[DFT-LDA] ordered Cd0.8Zn0.2S (11-20) (space group No. 160), thickness t = 4.0 Å: calculated smallest direct gap = 2.394 eV
[r2SCAN meta-GGA] antiperovskite Ca3SnO (space group No. 221), S_Sn, 1-in-7 replacement: energy of substitution = 0.5 eV
[SevenNet-l3i5 (machine-learned potential)] AuCu6Ga (space group No. 187), neutral Va_Cu (site 1 of 2), relative to the pure elements, supercell of 24 atoms: E_form = 0.7 eV
[r2SCAN meta-GGA] Cs2AgCl3 (space group No. 62), neutral H_i, 48-atom supercell (remark: doubtful): calculated widest band gap in the vicinity of the Fermi level = 1.768 eV
[PET-OMat-S (machine-learned potential)] MgZr3Co2 (101) (space group No. 123), thickness t = 11.8 Å: surface energy σ = 1.4 J m-2
[HSE06 hybrid DFT] HfWSi2C4 (space group P3m1), In substituting for Si (site 1 of 2), 1 in 8 (remark: doubtful: it includes the strain energy of another functional's geometry): energy of substitution = 2.8 eV
[r2SCAN meta-GGA] ordered Mg0.125Zn0.875O (space group No. 160), Ni_Zn (site 4 of 7), 1-in-21 replacement: energy of substitution = 1.7 eV
[mBEEF] tantalum triselenide (space group No. 11), ultrathin sheet, 2-layer-thick film: electron work function = 5.4 eV
[MACE-MPA-0 (machine-learned potential)] Co2PtAl3 (space group No. 123) (remark: doubtful: it relaxed to a cell whose proportions differ from the given one's by over 8%): elastic stiffness coefficient c44 = 108.0 GPa, νH = 0.336, polycrystalline P-wave velocity = 5.766 km s⁻¹, polycrystalline transverse sound velocity = 2.863 km s⁻¹, θD from the mean sound velocity = 411.6 K
[GGA-PBEsol] KSb2Se4 (space group No. 2), Br_Se (site 1 of 4), 1-in-16 replacement: calculated widest band gap in the vicinity of the Fermi level = 0.406 eV, calculated electronic gap between occupied and empty levels = 0.000 eV
[MACE-MPA-0 (machine-learned potential)] Cu4In2SnBi (space group No. 25): formation energy per atom = 0.0 eV/atom
[GGA-PBEsol] tetragonal perovskite potassium niobate, Ru_Nb, 1-in-8 replacement (remark: doubtful: differences from other cells or methods may come from unequal k-meshes, smearings or other settings): largest atomic spin magnetic moment = 1.409 μB
[r2SCAN meta-GGA] RbAmO2F2 (11-20) (space group No. 166), thickness t = 8.5 Å: total magnetic moment per atom = 0.7 μB/atom
[r2SCAN meta-GGA] CsMg3CdAs3 (space group No. 25), neutral As_Mg (site 1 of 3), 32-atom supercell: net spin magnetic moment per cell = 1 μB, largest atomic spin magnetic moment = 0.275 μB
[r²SCAN+D3(BJ)] KRhSe2 (11-20) (space group No. 160), thickness t = 7.7 Å: ionisation energy = 3.8 eV
[vdW-DF2] BaCaSb (space group No. 129): volume = 40 Å^3/atom